DFT results

Calculations on ZrNi2Ga on O-terminated diamond(111) with r²SCAN with HSE06 band edges (remark: this method failed its lab check) yield a φBn of 4.44 eV and a φBp of 0.86 eV.
Calculations on Ru on InAlP2(001) with r²SCAN with HSE06 band edges (remark: this method failed a lab check: a barrier's change between two contacts on one III–V crystal; this method failed a lab check: a barrier's change between two nitrides or other such compounds on Si or Ge) yield a φBn of 1.29 eV and a φBp of 0.94 eV.
With r²SCAN+rVV10 with HSE06 band edges, we obtain for P63/mmc NiSb(0001) on C2/m In2Si2O7(110) (remark: this method failed a lab check: a barrier's change between two metals on one substrate) a φBn of 0.91 eV and a φBp of 3.87 eV.
Calculations on P-3m1 ZrTe2(0001) on Fm-3m Li2S(111) with r²SCAN+rVV10 with HSE06 band edges (remark: this method failed a lab check: a barrier's change between two metals on one substrate) yield a φBn of 3.68 eV and a φBp of 0.64 eV.
With r²SCAN+rVV10 with HSE06 band edges, we obtain for Pm-3m FeCo(110) on Fm-3m NiO(100) (remark: this method failed a lab check: a barrier's change between two metals on one substrate) a φBn of 2.53 eV and a φBp of 2.10 eV.
Calculations on Cd (10-11) (P6_3/mmc) deposited on PbZrO3 (001) (Pbam) with r²SCAN+rVV10 with HSE06 band edges (remark: this method failed a lab check: a barrier's change between two metals on one substrate) yield a φBn of 0.97 eV and a φBp of 2.57 eV.
Calculations on a-Zr0.8Hf0.2O2 in contact with MoTe2 monolayer with r²SCAN with hybrid band edges (remark: a learned potential made the glass; this method failed its lab check) yield an electron injection barrier of 1.319 eV and a hole injection barrier of 2.832 eV.
With r²SCAN with HSE06 band edges, we obtain for a film of Be2Fe on 4H-SiC (000-1) (remark: this method failed its lab check) a φBn of 1.37 eV and a φBp of 1.77 eV.
With r²SCAN with HSE06 band edges, we obtain for a film of ErSi on ZnO (0001) (remark: this method failed its lab check; 4f levels left out) a φBn of -0.97 eV and a φBp of 3.47 eV.
Calculations on TbAs (100) (Fm-3m) deposited on ZrS3 (001) (P2_1/m) with r²SCAN+rVV10 with HSE06 band edges (remark: this method failed a lab check: a barrier's change between two metals on one substrate; 4f levels left out) yield a φBn of 0.10 eV and a φBp of 1.87 eV.
Calculations on an Ag (111)/YF3 (010) (β-YF3 structure) stack with r²SCAN+rVV10 with HSE06 band edges yield a φBn of 3.69 eV.
Calculations on a film of VP on AlGaN2 (10-10) with r²SCAN with HSE06 band edges (remark: this method failed its lab check) yield a φBn of 1.40 eV and a φBp of 2.78 eV.
With r²SCAN with HSE06 band edges, we obtain for a film of V2C on 4H-SiC (000-1) (remark: this method failed its lab check) a φBn of 1.51 eV and a φBp of 1.63 eV.
Calculations on a Rh (001)/MgF2 (110) (rutile structure) stack with r²SCAN+rVV10 with HSE06 band edges yield a φBn of 3.21 eV.
Calculations on a film of Ta3Au on β-Ga2O3 (001) with r²SCAN with HSE06 band edges (remark: this method failed its lab check) yield a φBn of 0.00 eV and a φBp of 4.18 eV.
Calculations on a film of VSb2 on 3C-SiC (110) with r²SCAN with HSE06 band edges (remark: this method failed its lab check) yield a φBn of 0.29 eV and a φBp of 1.94 eV.